Compound; Space group; System; Theory; Calculated energy gap [eV]
MgCdSn2O6; R3; -; r2SCAN0; 4.53
SnSi2Ge3 (11-20) surface; P3m1; 4.1 Å film, hydrogen-capped; LDA; 1.90